Computed values

OH-terminated amorphous SiO₂ (4.1 OH nm⁻²), C atom (in a molecule with no bond to the surface; bonded to O and W; one of 6 alike) of intact adsorbed W(CO)6, at a coverage of 0.69/nm²
functional: r²SCAN ΔSCF on r²SCAN+rVV10 geometries
remark: its lab check passed, but had no case like this; one small patch, and a learned potential made the glass; the surface is metastable, as it has a lower form
carbon 1s ionisation energy referred to the adsorbate-free surface's vacuum level after calibration against a single measured line: 292.77 eV